AlSb (aluminum antimonide), H at an interstitial site (H_i), charge state +1 by r²SCAN → distance from H to Al (the nearest Al) 1.77 Å, distance from H to Sb (the nearest Sb) 1.78 Å, distance from H to Sb (the 2nd to 4th nearest Sb) 3.45 Å, distance from H to Al (the 2nd nearest Al) 3.49 Å, distance from H to Al (the 3rd to 4th nearest Al) 3.51 Å